DFT results

Formula	Case	Theory	Remark	⁶⁷Zn C_Q [MHz]
amorphous InGaZnO4 of low density (4.75 g/cm³)	Zn atom (bonded to 4 O; 2.40 Å from the defect) at interstitial H (charge -1; as a hydroxyl; nearest metals Zn at 2.4 Å, Zn at 2.4 Å, Zn at 2.5 Å, Zn at 2.5 Å and Ga at 2.6 Å)	LAK on r2SCAN geometries	such values missed their lab check; a learned potential made the glass; it may ionize in a larger cell; metals trap two of the electrons, and in HSE06 such forms are almost never as stable as charge +1	39.1